Simulation summary

[BEEF-vdW on rev-vdW-DF2 geometries] bare AlN(10-10) surface, ordered monolayer of the carboxylic acid C7H6O2 (R-COOH → RCOO* + H*, R = phenyl, H* on a surface anion), surface density 2.59 molecules per nm², 2 in each cell (remark: this kind of calculation missed its lab check; such changes were mostly too negative): work function shift ΔΦ on coating (vacuum-level step, excluding band bending) = -1.55 eV
[optB88-vdW on rev-vdW-DF2 geometries] hydroxylated wurtzite ZnO(0001), with 5.6 bridging OH per nm², ordered monolayer of the aminosilane C22H49NSi (O-H* + R-SiMe2(NMe2) → O-SiMe2R* + HNMe2, R = octadecyl), 2.22 molecules per nm², 2 per cell (remark: this kind of calculation missed its lab check; the polar slab has an unscreened field; such changes were mostly too negative): work function shift ΔΦ on coating (vacuum-level step, excluding band bending) = 0.62 eV